First-principles data

orthorhombic Fe3CoB2 (#42) | PET-OMat-S (machine-learned potential) | GH 124.0 GPa | Hill-averaged Young's modulus 316.1 GPa
tetragonal CdPb3S2Se2 (#139) | GGA-PBEsol | GH 28.98 GPa | Hill-averaged Young's modulus 74.71 GPa | highest Γ-point phonon frequency of the simulation cell 154.4 cm^-1 | isotropic Poisson ratio (VRH) 0.289 | longitudinal sound velocity vl (polycrystalline) 3.551 km/s | vt (polycrystal) 1.935 km/s
monoclinic ordered W0.5Mo0.5Te2 (#8) | PET-OMat-S+D3(BJ) (machine-learned potential) | GH 33.83 GPa | Hill-averaged Young's modulus 82.82 GPa | isotropic Poisson ratio (VRH) 0.224
tetragonal LaSn2Pb (#123) | GGA-PBE | GH 24.17 GPa | Hill-averaged Young's modulus 62.80 GPa | highest Γ-point phonon frequency of the simulation cell 129.5 cm^-1 | mixing energy relative to LaPb3 and LaSn3 in the Pm-3m structure 7.203 meV atom⁻¹ | isotropic Poisson ratio (VRH) 0.299 | longitudinal sound velocity vl (polycrystalline) 3.173 km/s
monoclinic BiAsSb2S2Te4 (#8) | SevenNet-l3i5+D3(BJ) (machine-learned potential) | GH 12.38 GPa | Hill-averaged Young's modulus 32.22 GPa | highest Γ-point phonon frequency of the simulation cell 282.9 cm^-1 | mixing energy relative to BiSbSTe2 and AsSbSTe2 in the C2/m structure 3.704 meV atom⁻¹ | isotropic Poisson ratio (VRH) 0.301
LiSbSe2 (P21/m) | GGA-PBE (remark: doubtful) | GH 15.73 GPa | Hill-averaged Young's modulus 38.76 GPa | isotropic Poisson ratio (VRH) 0.232 | longitudinal sound velocity vl (polycrystalline) 3.064 km/s | vt (polycrystal) 1.810 km/s | Debye temperature (elastic) 204.8 K
tetragonal mercury gallium telluride (HgGa2Te4) (#121) | GGA-PBEsol | GH 16.35 GPa | Hill-averaged Young's modulus 42.12 GPa | C11 52.62 GPa | C12 36.44 GPa | C13 21.87 GPa | C33 40.99 GPa
MgSiO3 (C2/m) | MACE-MPA-0 (machine-learned potential) | GH 80.50 GPa | Hill-averaged Young's modulus 198.5 GPa | isotropic Poisson ratio (VRH) 0.233 | longitudinal sound velocity vl (polycrystalline) 8.499 km/s | vt (polycrystal) 5.016 km/s | Debye temperature (elastic) 757.5 K [observed: MgSiO3 (enstatite, Pbca): Poisson's ratio = 0.22, Debye temperature = 731 K (298 K, from elastic constants, from room-temperature elastic moduli); MgSiO3 (perovskite, Pnma): shear modulus = 184.2 GPa (298 K, Voigt-Reuss-Hill average), longitudinal speed of sound = 10.94 km/s (298 K), transverse speed of sound = 6.69 km/s (298 K, isotropic average); MgSiO3 (phase not stated): Young's modulus = 90 GPa (ceramic)]